Computed values

With r²SCAN, we obtain for a Zn atom (neighbours O at 1.99, 2.01 and 2.01 Å; H at 1.65 Å; nearest metal Zn at 2.80 Å; 1.65 Å from the defect) at interstitial H (charge -1; as H on metal; nearest metals Zn at 1.7 Å, In at 2.0 Å, Ga at 2.4 Å, Zn at 3.0 Å and Ga at 3.1 Å) in melt-quenched amorphous InGaZnO4 (quench rate 3 K/ps) (remark: not checked against measurements; a learned potential made the glass; usually not the lowest form at this charge; without the cell's charged background, about 0.2 eV higher per unit of positive charge; with the core hole its sign may differ) an initial-state zinc 1s core-electron binding energy minus its mean value in the film without defects of 0.12 eV and an initial-state Zn 1s core-level binding energy shift relative to the same atom in the defect-free structure of -0.16 eV.